Simulation summary

vapor-phase conversion of SiH3OCH3 and AlH3 into SiH4 and AlH2(CH3O) by exchange of ligands by r2SCAN-D4//ωB97X-D3(BJ) (remark: not checked against measurements) → ΔH‡ (298 K, singlet path, vs. separated reactants) -56.7 kJ/mol
non-crystalline In–Ga–Zn oxide with [In]:[Ga]:[Zn] = 5:1:6, O atom (bonded to 2 In and 2 Zn; 3.49 Å from the defect) at an O vacancy (charge +2; the missing O was bonded to 1 In, 1 Ga and 2 Zn; nearest metals Zn at 1.9 Å, Zn at 2.2 Å, Ga at 2.4 Å, In at 2.6 Å and Zn at 3.1 Å) by DFT (r2SCAN) (remark: such values missed their lab check; a learned potential made the glass) → ¹⁷O C_Q 2.14 MHz, ηQ 0.63
initially bare α-quartz SiO2(0001), closed by siloxane bridges, after replacing 3.5 O per nm² by S, 1.44 nm² supercell by HSE06//r2SCAN+rVV10 → valence band maximum of the slab's upper half relative to vacuum -7.63 eV, lowest unoccupied state in the upper half of the slab, referenced to the vacuum level -2.06 eV
ZrCp(NMe2)3 adsorbed on a free monolayer of MoS2, with one top S in 16 missing, 0.72 intact molecules per nm² by r2SCAN+rVV10 (remark: the gap nearly closes, so it's sensitive to the cell and method) → substrate deformation energy E_def,sub 0.00 eV, adsorbate deformation energy 0.05 eV, adsorbate-slab interaction energy, excluding deformation energies -0.91 eV, Ec^nl contribution to E_ads -0.69 eV
4H-carborundum, (B_C–Mg_Si) defect complex, at the h site of Si and the k site of C, spin moment 1 μB in charge state 0 and 0 μB in charge state -1 by HISS (remark: one charge is never the lowest (negative U); such values missed their lab check) → luminescence band width at 0 K for capture of an electron by the defect with charge 0 0.45 eV
glassy In2O3, one He atom, static geometry at the minimum-energy site of one simulation cell, centre 2.18 Å from the closest atom of the guest-free glass, closest contact He···O = 2.28 Å by r2SCAN+rVV10 (remark: a learned potential made the glass) → Bader charge on He -0.04 e, maximum displacement magnitude among the glass matrix atoms 0.10 angstrom, strain energy E_strain of the host glass 0.03 eV
H-covered 4H-SiC(11-20), neutral S atom on C's site, 1.07 nm² cell by HSE06-D3(BJ)//r2SCAN+rVV10 (remark: r2SCAN+rVV10 missed its lab check) → segregation energy from the fifth atomic layer to the second atomic layer (negative if favourable) -0.74 eV, E_seg,5→3 (negative if favorable) -0.02 eV
YAl3N4 [Cm], O_i, chemically ordered alloy by DFT (r2SCAN) → O–Al nearest-neighbour bond length for charge +2 1.73 angstrom
the reaction CH3CH2OH* → CH3CH2O* + H* on Rh(111) precovered with 1.3 hfac per nm², 1.57 nm² cell, hfac: hexafluoroacetylacetonate by RPBE//rev-vdW-DF2 (remark: any barrier to entering the layer is left out) → ETS − E(gas-phase reactant) 1.07 eV
amorphous In-Ga oxide (In:Ga = 1:1), O atom (bonded to 2 In and 1 Ga; 3.23 Å from the defect) at an O vacancy (charge +2; the missing O was bonded to 3 Ga; nearest metals Ga at 2.2 Å, Ga at 2.2 Å, Ga at 2.8 Å, Ga at 2.9 Å and Ga at 3.5 Å) by HSE06 on r2SCAN geometries (remark: such values missed their lab check; a learned potential made the glass) → ¹⁷O C_Q 6.38 MHz
HfZrO4 [Pc], interstitial N, net spin 1 μB at charge +4 and 0 μB at charge +3, in a metastable form at charge +4 by DD-r2SCAN (remark: one charge is never the lowest (negative U); the host also self-traps holes; such values missed their lab check) → Franck-Condon photoionization energy for hole release from charge +4 1.91 eV
amorphous InGaO_x (In/Ga = 1/2), O atom (bonded to 1 In and 2 Ga; 3.35 Å from the defect) at interstitial H (charge -1; as H on metal; nearest metals Ga at 1.6 Å, Ga at 2.0 Å, Ga at 2.9 Å, Ga at 3.0 Å and In at 3.1 Å) by DFT (r2SCAN) (remark: such values missed their lab check; a learned potential made the glass; usually not the lowest form at this charge) → ¹⁷O C_Q 5.33 MHz, ηQ 0.65
dissociation step Zn(C2H5)(a) → Zn(a) + C2H5(a) on platinum (111) by harmonic transition-state theory on rev-vdW-DF2 (remark: this method missed its lab check on barriers; no saddle, as the path falls straight to the products) → log10 of the forward rate coefficient in s⁻¹ at 200 °C 9.7, log10 of the forward rate coefficient in s⁻¹ at 300 °C 10.0, log10 of the forward rate coefficient in s⁻¹ at 400 °C 10.1, 300 °C reverse rate constant per site at unit coverages, log10(k/s⁻¹) 7.8
Y3Al5O12 garnet, Re_Al, 16a site, CN = 6 (O), d_avg = 1.92 Å by hybrid DFT (HSE06) (remark: spin-orbit coupling matters here, and is left out; less sure for a partly filled d or f shell; the host's gap may be too narrow) → (3+/2+) level relative to the valence band maximum 1.38 eV, (3+/2+) level's depth below the conduction band minimum 4.90 eV, (2+/+) level relative to the valence band maximum 2.14 eV, (2+/+) level's depth below the conduction band minimum 4.14 eV, (+/0) level relative to the valence band maximum 4.93 eV, (+/0) level's depth below the conduction band minimum 1.35 eV
amorphous Ga-Zn oxide (Ga:Zn = 1:1), Zn atom (bonded to 5 O; 3.99 Å from the defect) at an O vacancy with one H 4.0 Å away (charge -1; as H on metal; the missing O was bonded to 2 Ga and 2 Zn; the metals nearest to the vacant site are Ga at 1.3 Å, Zn at 1.8 Å, Zn at 2.1 Å, Zn at 3.2 Å and Zn at 3.4 Å) by HSE06 on r2SCAN geometries (remark: such values missed their lab check; a learned potential made the glass; metals trap two of the electrons) → nuclear quadrupole coupling constant C_Q of ⁶⁷Zn 15.6 MHz
Pt/1T-ZrS2 monolayer (single adatom) by transition-state theory on HSE06//r2SCAN+rVV10 with r2SCAN+rVV10's prefactor (remark: the same calculation in r2SCAN+rVV10 missed its lab check on barriers) → adatom hop rate per path along the easy diffusion direction at 25 °C 3.7 s⁻¹, adatom hop rate per path along the easy diffusion direction at 100 °C 870 s⁻¹, adatom hop rate per path along the easy diffusion direction at 250 °C 440000 s⁻¹, adatom hop rate per path along the easy diffusion direction at 400 °C 1.4e+07 s⁻¹
clean Ge(111)-2×2 with adatoms, reaction PCl3(g) → PCl2* + Cl* (dissociative adsorption; PCl2 goes to the Ge adatom and Cl to the Ge rest atom) at an adatom and the nearest rest atom (bare Ge and bare Ge), 1.66 nm² cell by HSE06-D3(BJ)//r2SCAN+rVV10 (remark: r2SCAN+rVV10 missed its lab check on barriers; a barrierless path may exist) → transition-state energy relative to the adsorbed state 0.88 eV, apparent barrier referenced to separated reactants 0.09 eV, reverse reaction barrier 1.95 eV, overall barrier height, largest energy difference between any state and a later, higher one 0.88 eV
a bilayer of GaSe-type In2SeTe (Te-In-In-Se from the bottom) on GaSe-type In2SeTe (Se-In-In-Te from the bottom) sliding from AbbA BccB to AbbA CaaC stacking, sites lettered from the bottom, anions in capitals by rev-vdW-DF2 (remark: not checked against measurements; sensitive to the choice of valence shells) → shear DW energy (FK model) 0.633 eV/nm, tensile DW energy (FK model) 1.038 eV/nm, tensile domain wall width (Frenkel-Kontorova model) 5.39 nm
sapphire (aluminium oxide), (Ga_Al–La_Al) defect complex, charge +2, spin 1, about C1 symmetry, nucleus: O with 4 Al at 1.87 to 2.24 Å and 1 O at 2.11 Å, 7.3 Å from the atom with the most spin by r2SCAN on HSE06 geometries (remark: in a test radical the isotropic part was over 25% off the all-electron value) → isotropic ¹⁷O hyperfine constant A_iso -39.2 MHz, anisotropic ¹⁷O hyperfine coupling constant b (A∥ = a + 2b) -40.5 MHz
CuAu-I ordered In0.5Ga0.5As, (H_i–H_i) defect complex, In and Ga in alternate (001) planes (the real alloy is mostly random), charge 0, Cs symmetry, local vibrational mode: the 3rd highest of 4, mainly a rattling of the whole H2 molecule by DFT (r2SCAN) → isotope shift of the harmonic frequency on replacing both H atoms of the defect with D -176.1 cm-1, harmonic isotopic frequency ratio ω_H/ωD (D substituted at both H sites of the defect) 1.402
non-crystalline In–Ga–Zn oxide with [In]:[Ga]:[Zn] = 2:3:1, Zn atom (bonded to 4 O; 2.50 Å from the defect) at interstitial H (charge -1; as a hydroxyl; nearest metals Zn at 2.4 Å, Zn at 2.5 Å, In at 2.6 Å, Ga at 2.9 Å and Ga at 3.3 Å) by HSE06 on r2SCAN geometries (remark: such values missed their lab check; a learned potential made the glass; metals trap two of the electrons, and in HSE06 such forms are almost never as stable as charge +1; includes a lasting rearrangement of the glass) → nuclear quadrupole coupling constant C_Q of ⁶⁷Zn -17.6 MHz
c-elemental silicon, (Zn_Si–Cr_i) defect complex, spin-5/2 defect with charge -1 in a roughly C_3v configuration by hybrid DFT (HSE06) → total chromium spin population 3.94 electrons, total silicon spin population 1.01 electrons, total zinc spin population 0.05 electrons
monoclinic hafnium dioxide [P21/c], (Si_Hf–Sr_Hf) defect complex, charge -1, spin 1/2, about C1 symmetry, nucleus: Hf with 7 O at 2.05 to 2.23 Å, 2.16 Å from the atom with the most spin by PBEsol on HSE06 geometries (remark: this charge is never the stable one) → Voronoi spin population of the atom -0.004 electrons
Ni3Si (trinickel silicide) [Pm-3m], bound Cl–vacancy pair, with the vacancy on the Si site,, Cl at a site neighboring 12 Ni by DFT (r2SCAN) (remark: not checked against measurements; the small cell strains the interstitial, raising its energy) → Eb of interstitial Cl to the vacancy (no ZPE, Eb > 0 for attraction) 5.74 eV, interstitial Cl–vacancy binding energy including zero-point energy (positive = attractive) 5.79 eV